Formula  Symmetry  Case  Method  Remark  Result
Y4Fe4BC3  I4mm  -  r2SCAN+rVV10  -  DOS within ~0.4 eV of E_F 0.835 states/eV per atom; ΔH_mix relative to YFeB (P4/nmm) and YFeC (P4/nmm) 16.08 meV atom⁻¹
In4As3P  Pm-3m  -  r2SCAN  -  DOS within ~0.4 eV of E_F 0.488 states/eV per atom; largest normal-mode wavenumber at the simulation cell's Brillouin-zone center 194.7 1/cm; ΔH_mix relative to InP (Fm-3m) and InAs (Fm-3m) 8.862 meV atom⁻¹
FeW3  R-3m  -  revTPSS  -  DOS within ~0.4 eV of E_F 0.634 states/eV per atom; largest single-site spin moment (m_max) 2.067 μB
IrPt10Rh  I4/mmm  -  optB88-vdW  -  DOS within ~0.4 eV of E_F 1.558 states/eV per atom
NbSSe  P3m1  -  LDA  -  DOS within ~0.4 eV of E_F 0.732 states/eV per atom
hcp aluminum  P6_3/mmc  -  LDA  -  DOS within ~0.4 eV of E_F 0.422 states/eV per atom
Ir3Mn  P4/mmm  biaxial ε_∥ = +1.5%, (110) plane  PBEsol  not the ground state  DOS within ~0.4 eV of E_F 1.022 states/eV per atom; largest normal-mode wavenumber at the simulation cell's Brillouin-zone center 243.7 1/cm; largest single-site spin moment (m_max) 2.491 μB; E(ε) − E(0) 12.82 meV atom⁻¹; average in-plane normal stress (+ tensile, − compressive) 9.766 GPa
Cr2In3NiO6  C2/m  -  r2SCAN+rVV10  not the ground state  DOS within ~0.4 eV of E_F 0.378 states/eV per atom; spin polarization near E_F 92.91 %; largest single-site spin moment (m_max) 2.432 μB; ΔH_mix relative to InCrO2 (R-3m) and InNiO2 (R-3m) -10.61 meV atom⁻¹
GePt2Si5Sr2  Amm2  -  PBEsol  -  DOS within ~0.4 eV of E_F 0.299 states/eV per atom; largest normal-mode wavenumber at the simulation cell's Brillouin-zone center 404.5 1/cm; ΔH_mix relative to SrPtGe3 (I4mm) and SrPtSi3 (I4mm) 1.390 meV atom⁻¹
Fe6AlGaSi4  I4/mmm  +3% uniaxial strain along [001]  PBEsol  -  DOS within ~0.4 eV of E_F 0.662 states/eV per atom; E(ε) − E(0) 8.139 meV atom⁻¹; uniaxial stress (+ tensile, − compressive) 8.167 GPa
AsSnTe2Ti2  P-4m2  -  GAM  -  DOS within ~0.4 eV of E_F 0.684 states/eV per atom
Co4Fe6NiPd  C2/m  -  PBEsol  -  DOS within ~0.4 eV of E_F 0.957 states/eV per atom; spin polarization near E_F -63.84 %; largest single-site spin moment (m_max) 2.793 μB
N2RuTa  P321  -  HSE06  -  DOS within ~0.4 eV of E_F 0.305 states/eV per atom
ScInBiO2  I4mm  -  HSE06  -  DOS within ~0.4 eV of E_F 0.165 states/eV per atom
AsCu3S2Se2  Cmm2  -  r2SCAN-L  -  DOS within ~0.4 eV of E_F 0.487 states/eV per atom; ΔH_mix relative to Cu3AsS4 (P-43m) and Cu3AsSe4 (P-43m) 5.970 meV atom⁻¹
Co2NiRuSi8  P4/mmm  -  rSCAN  doubtful  DOS within ~0.4 eV of E_F 0.318 states/eV per atom
Se8Sn3Te  R-3m  sheared by +0.75% between the [11-20] and [0001] axes  rVV10  -  DOS within ~0.4 eV of E_F 0.336 states/eV per atom; E(ε) − E(0) 0.040 meV atom⁻¹; shear component of the stress tensor 0.062 GPa
Ag3Si  C2/m  -  PBEsol  -  DOS within ~0.4 eV of E_F 0.329 states/eV per atom; largest normal-mode wavenumber at the simulation cell's Brillouin-zone center 247.7 1/cm
Al2GaIr3Rh3Sc3  Imm2  -  AM05  -  DOS within ~0.4 eV of E_F 0.241 states/eV per atom
Mg3SnZn2  P4/mmm  -  HISS  doubtful  DOS within ~0.4 eV of E_F 0.290 states/eV per atom
Ni2RuW  Cmmm  -  GAM  -  DOS within ~0.4 eV of E_F 0.782 states/eV per atom
Hf3Se8Sn  P2  -  TPSS  -  DOS within ~0.4 eV of E_F 0.188 states/eV per atom
hexagonal zirconium monoxide  -  -  OFR2  -  DOS within ~0.4 eV of E_F 0.076 states/eV per atom
Co2RhTi3  P4/mmm  -  PBEsol+SOC  -  DOS within ~0.4 eV of E_F 1.217 states/eV per atom; maximum on-site orbital magnetic moment (absolute value) 0.018 μB
AlCu2Ga3O8  R-3m  -  AM05+SOC  -  DOS within ~0.4 eV of E_F 0.499 states/eV per atom; largest single-site spin moment (m_max) 0.612 μB; maximum on-site orbital magnetic moment (absolute value) 0.149 μB
Ta2NbMn3Co3Ga3  Imm2  -  LDA  -  DOS within ~0.4 eV of E_F 0.577 states/eV per atom
BaGeNi  Pnma  -  GAM  -  DOS within ~0.4 eV of E_F 0.685 states/eV per atom
BaCa3Sn8  R32  -  HSE06  -  DOS within ~0.4 eV of E_F 0.201 states/eV per atom
AlC4RuZr6  P-6m2  -  r2SCAN  -  DOS within ~0.4 eV of E_F 0.340 states/eV per atom
Mo3V2Zr  P2/m  -  LDA  -  DOS within ~0.4 eV of E_F 1.040 states/eV per atom
MgSc4Zr  P4/mmm  -  r2SCAN  -  DOS within ~0.4 eV of E_F 1.363 states/eV per atom
SrSb2  P21/m  -  vdW-DF-cx  -  DOS within ~0.4 eV of E_F 0.308 states/eV per atom